Simulation summary

BEEF-vdW predicts that CoNi (space group P-6m2) has a net magnetic moment μ of 1.21 μB/atom. When CoNi (Fm-3m) is measured, the saturation moment per atom is 1.2 μB (extrapolated to 0 K and infinite field, magnetic induction). r2SCAN meta-GGA predicts that a (110)-oriented surface of cubic VMn$_2$As (space group Fm-3m) (film thickness 4.0 Å) (remark: doubtful) has a net magnetic moment μ of 1.05 μB/atom. r²SCAN+SOC predicts that the (001) surface of KSmF4 (space group Pnma) (7.7 Å film) has a net magnetic moment μ of 0.83 μB/atom. r2SCAN meta-GGA predicts that a (110)-oriented surface of tetragonal Co$_2$ZnAl$_3$ (space group P4/mmm) (film thickness 6.1 Å) has a net magnetic moment μ of 0.34 μB/atom. r2SCAN meta-GGA predicts that a (11-20)-oriented surface of hexagonal Cr$_4$InAlC$_2$ (space group P-6m2) (film thickness 5.7 Å) has a net magnetic moment μ of 0.97 μB/atom. r2SCAN meta-GGA gives the (001) surface of NaRuBi2O6 (space group P21/c) (4.0 Å film) (remark: not the ground state) a net magnetic moment μ of 0.30 μB/atom. HSE06 hybrid DFT gives a nanosheet of monoclinic LiCrBr$_4$ (space group P2/m) (3 layers thick) a net magnetic moment μ of 0.50 μB/atom. r2SCAN meta-GGA predicts that the (010) facet of Al₂MnO₈W (space group Cmmm, no. 65) (d_slab = 9.7 Å) has a net magnetic moment μ of 0.25 μB/atom. r2SCAN meta-GGA gives TbTlSe2 (space group R-3m) a net magnetic moment μ of 1.50 μB/atom. MS0 gives orthorhombic NdPdPb$_2$ (space group Cmcm) a net magnetic moment μ of 0.85 μB/atom. DFT (PBEsol) predicts that a (11-20)-oriented surface of rhombohedral VO (vanadium monoxide) (space group R-3m) (film thickness 9.2 Å) (remark: doubtful) has a net magnetic moment μ of 0.09 μB/atom. GAM predicts that a (11-20)-oriented surface of trigonal TlMnAsI$_6$ (space group P312) (film thickness 14.6 Å) has a net magnetic moment μ of 0.56 μB/atom. r2SCAN meta-GGA predicts that orthorhombic Ti$_2$Cr$_2$CuTe$_8$ (space group Imm2) has a net magnetic moment μ of 0.45 μB/atom. HSE06 hybrid DFT gives the (100) surface of FeCoPtNi (space group I-4m2) (7.3 Å film) (remark: doubtful: the cells may be in different spin or electronic states, so their differences needn't come from the stated change) a net magnetic moment μ of 1.64 μB/atom. HSEsol predicts that a (010)-oriented surface of monoclinic SrMn$_2$F$_6$ (space group C2/m) (film thickness 8.1 Å) (remark: not the ground state) has a net magnetic moment μ of 1.11 μB/atom. r²SCAN+rVV10 gives a (010)-oriented surface of monoclinic Y$_2$CrMoCSi$_2$ (space group Cm) (film thickness 5.6 Å) (remark: doubtful: the run may have ended in a false, metastable or unconverged electronic or spin state) a net magnetic moment μ of 0.53 μB/atom. HSE06 hybrid DFT predicts that CoAu5In2 (space group Pm) has a net magnetic moment μ of 0.24 μB/atom. HSE06 hybrid DFT predicts that a (11-20)-oriented surface of trigonal CrCdO$_6$I (space group P312) (film thickness 10.2 Å) (remark: not the ground state) has a net magnetic moment μ of 0.22 μB/atom. r²SCAN+rVV10 gives orthorhombic CrIr$_2$Rh (space group Ama2) a net magnetic moment μ of 0.32 μB/atom. r2SCAN meta-GGA predicts that a (111) surface slab of Y$_2$FeGa$_6$ (about 15 Å thick, orientation given in the ordered crystal's axes, with zinc in place of the outermost gallium) has a net magnetic moment μ of 0.30 μB/atom. r2SCAN meta-GGA predicts that a (110)-oriented surface of orthorhombic FeCoNi$_3$ (space group Cmcm) (film thickness 13.8 Å) has a net magnetic moment μ of 1.40 μB/atom. HSE06 hybrid DFT predicts that a (010) film of FeCoSi (about 7 Å thick) has a net magnetic moment μ of 1.40 μB/atom. DFT (PBEsol) predicts that a (11-20)-oriented surface of rhombohedral Pt$_2$NiAg (space group R-3m) (film thickness 6.8 Å) has a net magnetic moment μ of 0.29 μB/atom. DFT (PBEsol) predicts that TiAgAuGa (space group P4/nmm) has a net magnetic moment μ of 0.21 μB/atom. LDA+SOC predicts that Np4As3P (space group Im-3m) has a net magnetic moment μ of 1.66 μB/atom. HSE06 hybrid DFT gives cubic Fe$_4$Ir$_4$Mn$_4$AlGa$_3$ (space group P-43m) a net magnetic moment μ of 1.95 μB/atom. r2SCAN meta-GGA predicts that Ru2IrCo (space group P-6m2) has a net magnetic moment μ of 0.42 μB/atom. HSEsol gives tetragonal Mn$_3$Ni$_2$ (space group P4/mmm) a net magnetic moment μ of 2.81 μB/atom. DFT (PBEsol) predicts that FePt3 (space group P63/mmc) has a net magnetic moment μ of 1.08 μB/atom. In the lab, FePt3 (disordered, Fm-3m) shows a saturation moment per atom of 1 μB (disordered by plastic deformation, 24.9 at.% Fe). DFT-LDA predicts that the (100) surface of FePd3Cu (space group Cmcm) (5.8 Å film) has a net magnetic moment μ of 0.85 μB/atom. DFT (PBEsol) gives a (010)-oriented surface of monoclinic BaCoTaO$_5$ (space group C2/c) (film thickness 9.5 Å) a net magnetic moment μ of 0.50 μB/atom. r2SCAN meta-GGA gives the (11-20) surface of KPrS2 (space group R-3m) (4.1 Å film) a net magnetic moment μ of 0.50 μB/atom.